Simulation summary

Q: What does DFT-PBE give for SrCu2O2 in I41/amd (-0.8% biaxial strain in the (001) plane)?
A: The strain energy is 0.642 meV per atom and the half-trace of the in-plane stress tensor (compression negative) is -0.694 GPa.

Task: estimate the GFN1-xTB (tight binding) result for Ti5HfCN5 in Cm (uniaxially strained by +0.5% along [100]).
Answer: strain energy 0.254 meV per atom and tension-positive uniaxial stress 1.398 GPa